Compound & Symmetry & Theory & Result \\
\hline
Sn$_{2}$In$_{2}$O$_{7}$ & Fd$\bar{3}$m, No. 227 & r2SCAN & avg. Bader vol. (In) 12.4 Å3; avg. Bader vol. (Sn) 9.9 Å3; avg. Bader vol. (O) 12.8 Å3 \\
WLiNa$_{3}$O$_{5}$ & P$\bar{1}$, No. 2 & r2SCAN & avg. Bader vol. (Na) 7.8 Å3; avg. Bader vol. (Li) 3.2 Å3; avg. Bader vol. (W) 8.8 Å3; avg. Bader vol. (O) 15.5 Å3 \\
SrCuNiF6 & C2 & r²SCAN+U & avg. Bader vol. (Sr) 17.7 Å3; avg. Bader vol. (Cu) 8.8 Å3; avg. Bader vol. (Ni) 8.8 Å3; avg. Bader vol. (F) 15.0 Å3 \\
orthorhombic gadolinium indate & - & r2SCAN & avg. Bader vol. (Gd) 14.6 Å3; avg. Bader vol. (In) 11.3 Å3; avg. Bader vol. (O) 13.4 Å3 \\
sodium orthogermanate & P$\bar{1}$, No. 2 & r2SCAN & avg. Bader vol. (Na) 8.9 Å3; avg. Bader vol. (Ge) 8.5 Å3; avg. Bader vol. (O) 19.2 Å3 \\
CoCu$_{3}$S$_{4}$ & I$\bar{4}$2m, No. 121 & r2SCAN & avg. Bader vol. (Cu) 12.7 Å3; avg. Bader vol. (Co) 11.7 Å3; avg. Bader vol. (S) 21.8 Å3 \\
ZnAuCuTi & F$\bar{4}$3m, No. 216 & r2SCAN & avg. Bader vol. (Ti) 10.0 Å3; avg. Bader vol. (Cu) 14.4 Å3; avg. Bader vol. (Au) 21.9 Å3; avg. Bader vol. (Zn) 12.6 Å3 \\
Cs3HF2 & I4/mmm & r²SCAN+rVV10 & avg. Bader vol. (Cs) 37.1 Å3; avg. Bader vol. (H) 16.7 Å3; avg. Bader vol. (F) 18.1 Å3 \\
Ag$_{2}$BaSiTe$_{3}$Se & Cm, No. 8 & r²SCAN+rVV10 & avg. Bader vol. (Ag) 24.6 Å3; avg. Bader vol. (Ba) 28.5 Å3; avg. Bader vol. (Si) 13.3 Å3; avg. Bader vol. (Te) 38.6 Å3; avg. Bader vol. (Se) 33.4 Å3 \\
NiW$_{2}$P$_{3}$ & C2/m, No. 12 & r2SCAN & avg. Bader vol. (W) 13.6 Å3; avg. Bader vol. (Ni) 10.1 Å3; avg. Bader vol. (P) 15.5 Å3 \\
Ba2CuSi2O7 & P-421m & r2SCAN & avg. Bader vol. (Ba) 24.7 Å3; avg. Bader vol. (Cu) 12.4 Å3; avg. Bader vol. (Si) 2.9 Å3; avg. Bader vol. (O) 16.3 Å3 \\
chromium aluminium carbide MAX phase & P6$_{3}$/mmc, No. 194 & r2SCAN & avg. Bader vol. (Cr) 11.1 Å3; avg. Bader vol. (Al) 13.4 Å3; avg. Bader vol. (C) 9.4 Å3 \\
AuPd$_{2}$Mg$_{3}$Y$_{3}$ & P$\bar{6}$2m, No. 189 & r2SCAN & avg. Bader vol. (Y) 17.4 Å3; avg. Bader vol. (Mg) 8.0 Å3; avg. Bader vol. (Pd) 38.5 Å3; avg. Bader vol. (Au) 44.4 Å3 \\
SrMnAuP & P4/nmm & r2SCAN & avg. Bader vol. (Sr) 19.0 Å3; avg. Bader vol. (Mn) 12.6 Å3; avg. Bader vol. (Au) 27.2 Å3; avg. Bader vol. (P) 27.8 Å3 \\
PdAu2Sn2Sb2 & C2/m & r2SCAN & avg. Bader vol. (Pd) 19.2 Å3; avg. Bader vol. (Au) 24.2 Å3; avg. Bader vol. (Sn) 22.1 Å3; avg. Bader vol. (Sb) 25.6 Å3 \\
NaBi6O4(AsO4)4 & P-1 & r2SCAN & avg. Bader vol. (Na) 8.5 Å3; avg. Bader vol. (Bi) 18.3 Å3; avg. Bader vol. (As) 7.7 Å3; avg. Bader vol. (O) 14.7 Å3 \\
Rh$_{2}$GaO$_{6}$ & P4$_{2}$/mnm, No. 136 & r2SCAN & avg. Bader vol. (Ga) 6.8 Å3; avg. Bader vol. (Rh) 10.4 Å3; avg. Bader vol. (O) 10.7 Å3 \\
ordered Ga$_{0.8125}$Al$_{0.1875}$ & P1, No. 1 & r2SCAN & avg. Bader vol. (Ga) 18.8 Å3; avg. Bader vol. (Al) 13.5 Å3 \\
BiNiSe & Pmn21 & r2SCAN & avg. Bader vol. (Bi) 25.4 Å3; avg. Bader vol. (Ni) 13.0 Å3; avg. Bader vol. (Se) 24.0 Å3 \\
RuY$_{2}$GeSi & C2/m, No. 12 & r2SCAN & avg. Bader vol. (Y) 16.1 Å3; avg. Bader vol. (Ru) 22.6 Å3; avg. Bader vol. (Ge) 28.2 Å3; avg. Bader vol. (Si) 17.5 Å3 \\
La$_{2}$PS & Pmmn, No. 59 & r²SCAN+rVV10 & avg. Bader vol. (La) 22.5 Å3; avg. Bader vol. (P) 31.6 Å3; avg. Bader vol. (S) 29.3 Å3 \\
Y$_{3}$Si$_{5}$ON$_{9}$ & Pbcm, No. 57 & r2SCAN & avg. Bader vol. (Y) 13.0 Å3; avg. Bader vol. (Si) 3.1 Å3; avg. Bader vol. (O) 14.9 Å3; avg. Bader vol. (N) 16.1 Å3 \\
SrAu3Ga5 & Cmcm & r2SCAN & avg. Bader vol. (Sr) 20.6 Å3; avg. Bader vol. (Au) 26.9 Å3; avg. Bader vol. (Ga) 16.3 Å3 \\
InNiCu$_{2}$S$_{4}$ & I$\bar{4}$2m, No. 121 & r2SCAN & avg. Bader vol. (Cu) 13.3 Å3; avg. Bader vol. (Ni) 12.5 Å3; avg. Bader vol. (In) 18.4 Å3; avg. Bader vol. (S) 23.7 Å3 \\
Ba$_{5}$GeBi$_{2}$ & Pnma, No. 62 & r²SCAN+rVV10 & avg. Bader vol. (Ba) 33.1 Å3; avg. Bader vol. (Ge) 49.2 Å3; avg. Bader vol. (Bi) 59.8 Å3 \\
magnesium manganese(III) oxide & I4$_{1}$/amd, No. 141 & r²SCAN+U & avg. Bader vol. (Mg) 5.3 Å3; avg. Bader vol. (Mn) 8.0 Å3; avg. Bader vol. (O) 13.8 Å3 \\
Hg$_{2}$AgKCl$_{8}$ & P$\bar{1}$, No. 2 & r²SCAN+rVV10 & avg. Bader vol. (K) 21.9 Å3; avg. Bader vol. (Ag) 15.9 Å3; avg. Bader vol. (Hg) 23.5 Å3; avg. Bader vol. (Cl) 31.1 Å3 \\
Bi$_{2}$Ag$_{2}$S$_{3}$Cl$_{2}$ & P$\bar{1}$, No. 2 & r2SCAN & avg. Bader vol. (Ag) 19.5 Å3; avg. Bader vol. (Bi) 23.8 Å3; avg. Bader vol. (S) 24.5 Å3; avg. Bader vol. (Cl) 29.7 Å3 \\
Nb2Co2Ga & P4/mbm & r2SCAN & avg. Bader vol. (Nb) 13.9 Å3; avg. Bader vol. (Co) 14.0 Å3; avg. Bader vol. (Ga) 16.2 Å3 \\
Sr5Pd2In & I4/mcm & r2SCAN & avg. Bader vol. (Sr) 24.4 Å3; avg. Bader vol. (Pd) 39.7 Å3; avg. Bader vol. (In) 68.8 Å3 \\
MnRh2Ir & I4/mmm & r2SCAN & avg. Bader vol. (Mn) 9.6 Å3; avg. Bader vol. (Rh) 14.5 Å3; avg. Bader vol. (Ir) 16.7 Å3 \\
Ba3Ca & P4/mmm & r2SCAN & avg. Bader vol. (Ba) 56.4 Å3; avg. Bader vol. (Ca) 70.9 Å3 \\